1. CdZnTe2 in No. 115, +3% uniaxial strain along [110]: DFT-HSE06 calculated band gap 1.68 eV
2. Co2W4Nb5Ta in No. 107, on the lattice of TaNb5W4Mo2: DFT-r2SCAN calculated band gap 0.00 eV
3. Ca2SiS4 in No. 11: M06 calculated band gap 4.48 eV
4. GaCsTe2 in No. 40, +2.25% shear strain between [100] and [001]: DFT-HSE06 calculated band gap 2.29 eV
5. K2CN2 in C2/m: optB86b-vdW calculated band gap 3.44 eV
6. Cu2Ba2PAs in No. 187: DFT (LDA) calculated band gap 0.00 eV
7. Al6CoGe2 in No. 174: TASK calculated band gap 0.00 eV
8. C6H8N2 in P21/c, at 1.5 GPa: evGW0@r²SCAN calculated band gap 5.39 eV
9. Ag2LiPSe4 in No. 82: evGW0@r²SCAN calculated band gap 2.16 eV
10. CuSr2N2O8 in No. 12: rSCAN calculated band gap 1.00 eV
11. Au2N4TeSe in No. 2, P-1 order with 67% unlike pairs: r²SCANh calculated band gap 1.68 eV
12. VTiO4 in No. 109, +2% uniaxial strain along [100], other dimensions held: DFT-PBEsol calculated band gap 0.00 eV